| compound | space group | case | method | electron work function [eV] |
|---|---|---|---|---|
| SiTi(100) surface | Cmmm | 9.0 Å film | PBEsol | 3.9 |
| CoFe | Cmmm | (010) surface, 16.0 Å film | optB86b-vdW | 5.1 |
| L10 PdPt | P4/mmm | (101) surface, 6.7 Å film | LDA | 5.8 |
| HfTiGe2Si2 | F222 | (110) surface, 6.4 Å film | r2SCAN+rVV10 | 4.8 |